Calculated properties

1. ordered Sn₀.₂₅Si₀.₇₅O₂ (P3): r²SCAN (remark: doubtful: the cell and its end members may not have kept one structure) enthalpy of mixing ΔH_mix from the P6322 end members SiO₂ and SnO₂ 8.535 meV atom⁻¹